| formula | space group | system | theory | remark | result |
|---|---|---|---|---|---|
| Ca$_{4}$Sn$_{2}$TeSe$_{5}$ | C2/m, no. 12 | - | PBEsol | without LO-TO splitting | maximum zone-center phonon frequency (no LO-TO splitting) 241 cm-1 |
| AgHgPTe$_{4}$ | Pc, no. 7 | - | r²SCAN+D3(BJ)-ATM | - | effective mass of electrons 0.11 m0 |
| chlorogermane | Cmc2$_{1}$, no. 36 | pressure: 3 GPa | HSE06+D3 | - | unit-cell parameter a 6.586 Å; b 5.191 Å; lattice parameter c 7.851 Å; crystallographic density D$_{x}$ 2.749 g/cm³; average nearest-neighbor distance 1.647 Å; shortest H–neighbor distance in the first coordination shell 1.506 Å |
| Al3NP2 | P3m1 | - | PBEsol | - | ΔH$_{f}$ -0.59 eV per atom |
| W$_{2}$IrNi | P4/mmm, no. 123 | - | HSE06 | - | ΔH$_{f}$ -0.06 eV per atom |
| Ca$_{3}$Ta$_{2}$O$_{8}$ | C2/m, no. 12 | - | r²SCAN+D3(BJ)-ATM | - | theoretical E$_{g}$ 4.67 eV |
| SbAuNiSn | P3m1 | - | HSE06 | - | density of states N(E) averaged over approximately E$_{F}$ ± 0.2 eV 0.322 states/eV per atom; Fermi-surface average of v$_{F}$ 8.945 10⁵ m/s |
| PbSi$_{3}$CGe$_{3}$ | Pmm2, no. 25 | +3.6% equibiaxial strain in (100) | HSE06 | - | lowest optical phonon frequency at Γ (imaginary shown as negative) 80.18 cm-1 |
| Ba$_{2}$Ag$_{3}$P | Pmm2, no. 25 | - | r2SCAN | - | ΔH$_{f}$ -0.52 eV per atom |
| Mg$_{3}$Sr$_{3}$As$_{4}$P$_{2}$ | P$\bar{6}$2m, no. 189 | - | PBEsol | - | average volume per atom 24.4 A^3/atom |
| Li2TiI6 | R-3, no. 148 | - | rVV10 | - | lowest optical phonon frequency at Γ (imaginary shown as negative) 49.54 cm-1 |
| Ta7NbPt2 | Amm2 | - | BEEF-vdW | - | density of states N(E) averaged over approximately E$_{F}$ ± 0.4 eV 1.045 states/eV per atom; ΔH$_{mix}$ relative to Nb$_{4}$Pt (Fmmm) and Ta$_{4}$Pt (Fmmm) 2.971 meV atom⁻¹ |